the reaction cyclo[C(CHCH)CCHCHCH]* + O* → cyclo[C(CCH)CCHCHCH]* + OH* on Ir(211) / rev-vdW-DF2 / length of the breaking C-H bond in the transition state: 1.49 Å / H···O distance in the TS geometry (bond making): 1.27 Å / imaginary frequency of the transition state (magnitude, rigid slab): 1696 cm^-1 / Bader charge on the adsorbate in the transition state (net): -1.09 e / ZPE(TS) − ZPE(reactant state): -0.14 eV
gas-phase ion-pair formation e⁻ + NHEt → MeCH=NH⁺ + H⁻ + e⁻, parent molecule: ethylaminyl radical / PBE0-D3(BJ)//ωB97X-D3(BJ) (remark: not checked against measurements) / reaction threshold energy from thermochemistry at 0 K: 9.88 eV
Ga2O3 with an amorphous structure, Ga atom (bonded to 4 O; 2.64 Å from the defect) at interstitial H (charge -1; as a hydroxyl; nearest metals Ga at 2.5 Å, Ga at 2.6 Å, Ga at 2.6 Å, Ga at 2.7 Å and Ga at 3.0 Å) / r²SCAN (remark: such values missed their lab check; a learned potential made the glass; metals trap two of the electrons, and in HSE06 such forms are almost never as stable as charge +1) / nuclear quadrupole coupling constant C_Q of ⁷¹Ga: -14.8 MHz / quadrupole asymmetry parameter η: 0.48
vacuum-separated HfO2 (110) slab containing 6 cation planes and constructed from the tetragonal structure (space group P42/nmc), orientation given for a 3.6 × 3.6 × 5.2 Å bulk cell, each surface carrying 1 adsorbed HF per 26 Å² / PBEsol on r2SCAN+rVV10 geometries (remark: not checked against measurements) / polymorph energy of the bulk from which the slab was cut, measured from the monoclinic (P21/c) bulk: 134.8 meV per cation